{"compound": "SiN* on Mo(110)", "method": "rev-vdW-DF2", "nearest surface Mo distance from adsorbate N [Å]": 2.06, "nearest surface Mo distance from adsorbate Si [Å]": 2.58, "N-Si bond length of the adsorbed species [Å]": 1.82}